Computed values

## orthorhombic ZnSbS (Pmn2_1, #31), same cell size and shape as CoSbS
AM05 results
DOS within ~0.2 eV of E_F: 0.341 states/eV per atom

## AlB2-type NbB2 (P6/mmm, #191), +1.6% (10-10) biaxial strain, out-of-plane dimension fixed
rev-vdW-DF2 results
DOS within ~0.2 eV of E_F: 0.369 states/eV per atom
mean Fermi speed: 7.854 10⁵ m/s
strain energy E_s: 9.986 meV/atom
half-trace of the in-plane stress tensor (compression negative): 10.32 GPa

## trigonal Mo4W3Nb2 (P-3m1, #164), under biaxial strain of +1% in the (0001) plane
DFT (r2SCAN) results
DOS within ~0.2 eV of E_F: 0.448 states/eV per atom
strain energy E_s: 4.101 meV/atom
half-trace of the in-plane stress tensor (compression negative): 3.984 GPa

## Pd5Ag3 (Cmmm)
MVS results
DOS within ~0.2 eV of E_F: 0.743 states/eV per atom

## zeta′-SnAu5, ε_[0001] = +1.5%, uniaxial
WC results
DOS within ~0.2 eV of E_F: 0.276 states/eV per atom

## tetragonal CuLaAg (P4/nmm, #129), same cell size and shape as MgLaCu
DFT (PBEsol) results
DOS within ~0.2 eV of E_F: 0.909 states/eV per atom
unscreened plasma energy averaged over polarisation directions: 4.114 eV
ω_p (basal plane): 4.540 eV
ħω_p,c: 3.093 eV
orientationally averaged ρλ figure of merit: 12.60 10⁻¹⁶ Ω m²
ρλ figure of merit for basal-plane transport: 10.41 10⁻¹⁶ Ω m²

## Rh2Co3Ni (C2/m), +2% uniaxial strain along [001], other dimensions held
DFT (LDA) results
DOS within ~0.2 eV of E_F: 1.504 states/eV per atom
spin polarisation near the Fermi level: -20.70 %
largest on-site spin moment: 1.744 μ_B

## Pd3Se2 (R32), at 10 GPa
MGGAC results
DOS within ~0.2 eV of E_F: 0.341 states/eV per atom

## monoclinic Ge2TeSe4S2 (C2, #5), uniaxial ε_[010] = -3%, ε_⊥ = 0
LAK results
DOS within ~0.2 eV of E_F: 0.065 states/eV per atom

## hexagonal Zr2Nb3Sc (P-62m, #189)
DFT (PBEsol) results
DOS within ~0.2 eV of E_F: 1.198 states/eV per atom
unscreened plasma energy averaged over polarisation directions: 4.039 eV
ω_p (basal plane): 4.164 eV
ħω_p,c: 3.777 eV
orientationally averaged ρλ figure of merit: 10.43 10⁻¹⁶ Ω m²
ρλ figure of merit for basal-plane transport: 10.12 10⁻¹⁶ Ω m²

## tetragonal Pb2Fe (I4/mcm, #140)
hybrid DFT (HSE06) results
DOS within ~0.2 eV of E_F: 0.474 states/eV per atom
spin polarisation near the Fermi level: -17.44 %
largest on-site spin moment: 3.215 μ_B

## tetragonal NiCoTe2O2 (P4mm, #99), under biaxial strain of -2.4% in the (001) plane
DFT (PBEsol) results
DOS within ~0.2 eV of E_F: 0.702 states/eV per atom
spin polarisation near the Fermi level: 6.84 %
largest on-site spin moment: 0.495 μ_B
half-trace of the in-plane stress tensor (compression negative): -5.037 GPa